formula & space group & system & method & IP [eV] \\
\hline
NaLa(O2)2 & P-1 & (001) surface & r2SCAN meta-GGA & 5.13 \\